Simulation summary

According to LDA, the (11-20) surface of K2CuCoH6 (space group P-3m1) (11.1 Å film) (remark: doubtful: it includes the strain energy of another functional's geometry) has a specific surface energy of 0.44 J/m². At the HSEsol level, the (010) surface of Ga3NPAs (space group Imm2) (3.7 Å film) (remark: doubtful: it includes the strain energy of another functional's geometry) shows a specific surface energy of 0.59 J/m².